First-principles data

* trigonal Br<sub>2</sub>N<sub>2</sub>NbTa (space group P3m1, no. 156): SevenNet-l3i5 (machine-learned potential) (remark: doubtful: it includes the strain energy of another functional's geometry) mixing energy relative to NbNBr and TaNBr in the P3m1 structure -9.737 meV/atom